- LuSeO3F (P21/m, no. 11): HSE06 hybrid DFT average Lu-site bond length (7 nearest neighbors) 2.257 angstrom